When Al₂CLuNO [R3̄m] is calculated with MACE-MPA-0+D3(BJ) (machine-learned potential), the bulk modulus K is 189 GPa.
We ran MACE-MPA-0 (machine-learned potential) on NiAgRh3 [Cm] and found that its bulk modulus K is 186 GPa.
We ran PET-OMat-S (machine-learned potential) on NiMn2TiO6 [R3] and found that its bulk modulus K is 163 GPa.
When Ag₂Al₄CuIr [P3m1] is calculated with PET-OMat-S (machine-learned potential), the bulk modulus K is 115 GPa.
We ran PET-OMAD-S (machine-learned potential) on As₂Si₂TaV [P4mm] and found that its bulk modulus K is 156 GPa.
We ran r2SCAN meta-GGA on AsCCo₂Cr₄ [P3̄m1] and found that its bulk modulus K is 228 GPa.
When RuV₇ [Im3̄m] is calculated with r2SCAN meta-GGA, the bulk modulus K is 216 GPa.
We ran DFT (PBEsol) on BaS₃Zr [I4/mcm] and found that its bulk modulus K is 76 GPa.
When InSbS2 [P2/m] is calculated with PET-MAD-S 1.6 (machine-learned potential), the bulk modulus K is 37 GPa.
When CuPtSrZn [R3m] is calculated with DFT (PBEsol), the bulk modulus K is 65 GPa.
We ran DFT (PBEsol) on Ba₂O₃V [C2/m] and found that its bulk modulus K is 106 GPa.
We ran PET-OMAD-S (machine-learned potential) on In₄Sb₂SeSn [Ama2] and found that its bulk modulus K is 40 GPa.
We ran rVV10 on face-centered cubic Rn (initialized in the R3̄m phase) and found that its bulk modulus K is 7 GPa.
When Ti4CoAu [P4/mmm] is calculated with SevenNet-0 (machine-learned potential), the bulk modulus K is 153 GPa.
When GeMg₄Se₄Te [I4/m] is calculated with PET-OMat-S (machine-learned potential), the bulk modulus K is 54 GPa.
When Ca₆IrO [P3̄1m] is calculated with HSE06 hybrid DFT, the bulk modulus K is 23 GPa.